First-principles data

| compound | symmetry | functional | onset of direct absorption at 1 per μm [eV] | theoretical onset above band gap [eV] | onset of direct absorption at 10 per μm [eV] | direct absorption at 589 nm [per μm] | efficiency of an ideal solar cell 0.5 μm thick by direct absorption [%] |
|---|---|---|---|---|---|---|---|
| tetragonal magnesium zinc molybdenum nitride (MgZn2MoN4) | #121 | r²SCAN shifted to the HSE06 gap | 2.97 | 0.06 | 3.83 | 0.00 | 4.7 |
| triclinic PON3F2 | #2 | r²SCAN+rVV10 shifted to the HSE06 gap | 6.48 | 0.10 | 6.56 | 0.00 | 0.0 |
| Li4I3Br | Pmn21 | r²SCAN shifted to the HSE06 gap+SOC | 5.24 | 0.03 | 6.15 | 0.00 | 0.0 |
| monoclinic C10H14N2O6 | #5 | r²SCAN+rVV10 shifted to the HSE06 gap | 4.46 | 0.02 | 4.46 | 0.00 | 0.0 |
| monoclinic cesium uranium vanadium oxide (CsUVO6) | #14 | r²SCAN shifted to the HSE06 gap | 3.92 | 0.01 | 4.20 | 0.00 | 0.1 |
| K5ThF9 | Cmc21 | r²SCAN shifted to the HSE06 gap | 8.39 | 0.19 | 9.21 | 0.00 | 0.0 |
| trigonal potassium thallium zinc chloride (KTlZnCl6) | #149 | r²SCAN+rVV10 shifted to the HSE06 gap | 3.78 | 0.14 | 4.14 | 0.00 | 0.4 |
| monoclinic BaScAs2O8 | #12 | r²SCAN shifted to the HSE06 gap | 3.01 | 0.45 | 3.19 | 0.00 | 4.2 |
| K2PtCl4 | P4/mmm | r²SCAN+rVV10 shifted to the HSE06 gap | 5.40 | 2.12 | 5.74 | 0.00 | 0.0 |
| triclinic C6H4O4N2·2H2O | #2 | r²SCAN+rVV10 shifted to the HSE06 gap | 4.03 | 0.12 | 4.54 | 0.00 | 0.0 |
| hexagonal GaZn3YBaO7 | #186 | r²SCAN shifted to the HSE06 gap | 4.05 | 0.02 | 5.07 | 0.00 | 0.0 |
| MgGa2O4 | Cm | r²SCAN shifted to the HSE06 gap | 4.67 | 0.11 | 5.51 | 0.00 | 0.0 |